## Co3Ga2Ge2 (C2/m)
hybrid DFT (HSE06) results
calculated energy band gap: 0.00 eV

## Zr₈MoWGe₆ (I4̄2m, No. 121)
DFT-LDA results
calculated energy band gap: 0.00 eV

## TaNb₂W₈ (100) surface (C2/m, No. 12), film thickness 7.8 Å
hybrid DFT (HSE06) results
calculated energy band gap: 0.00 eV

## Ag₂BiSbSe₄ (110) surface (Imma, No. 74), film thickness 8.6 Å
HSE12s results
calculated energy band gap: 0.75 eV